We ran HSE06 on an In substitutional on Zn in cubic zinc(II) selenide (q = +1) and found that its distance from In to Se (the 4 nearest Se) is 2.58 Å and its stretching force constant between In and Se (the 4 nearest Se) is 6.0 eV/Å².